capacitor stack at 0 V (film: wurtzite AlN (0001), both electrodes: Ru (0001)), 8 cation planes thick, hcp Ru strained to fit the film, abrupt single-domain model, with 1/3 H added for each outermost cation at its top interface, at the bottom electrode | PBEsol with a finer k-mesh on r2SCAN+rVV10 geometries (remark: the same calculation in r2SCAN+rVV10 missed its lab check; sensitive to the k-mesh; includes any change in the interface's bonding) | ferroelectric modulation of the electron barrier height (polarisation away from minus towards the electrode) -0.19 eV
orthorhombic (Pca2_1) Hf$_{0.5}$Zr$_{0.5}$O$_2$(001) ferroelectric capacitor with Ti-terminated TiN(111) electrodes at zero bias, 8 cation planes thick, ordered alloy, rock-salt TiN strained to fit the film, abrupt single-domain model, polarization counted from cubic fluorite, with Pt in place of the metal of the electrode's first plane at its top interface, at the top electrode | RPBE on r2SCAN+rVV10 geometries (remark: the same calculation in r2SCAN+rVV10 missed its lab check; an electrode reconstructed; includes any change in the interface's bonding) | ferroelectric modulation of the electron barrier height (polarisation away from minus towards the electrode) -0.21 eV
zero-bias MIM junction of FE HfO$_2$(111) (Pca2_1) with Ru(0001) on both sides, 6 cation planes thick, hcp Ru strained to fit the film, abrupt single-domain model, polarization counted from cubic fluorite, with 1/2 O added and 1/2 H added for each outermost cation at its top interface, at the bottom electrode | RPBE on r2SCAN+rVV10 geometries (remark: the same calculation in r2SCAN+rVV10 missed its lab check; includes any change in the interface's bonding) | ferroelectric modulation of the electron barrier height (polarisation away from minus towards the electrode) -0.17 eV
a shorted capacitor of wurtzite Al0.67Sc0.33N (0001) between Ru(0001) electrodes, 8 cation planes thick, ordered alloy with zigzag chains of the rarer cation, hcp Ru strained to fit the film, abrupt single-domain model, with 1 N added for each outermost cation at its top interface, at the top electrode | LDA on r2SCAN+rVV10 geometries (remark: the same calculation in r2SCAN+rVV10 missed its lab check; includes any change in the interface's bonding) | ferroelectric modulation of the electron barrier height (polarisation away from minus towards the electrode) 0.41 eV